DFT results

crystal  space group  functional  remark  energy of mixing from NaBiTi2O6 and NaBiZr2O6 in the C2/m structure [meV/atom]
NaBiZrTiO₆  No. 8  PBEsol  doubtful: it includes the strain energy of another functional's geometry  4.590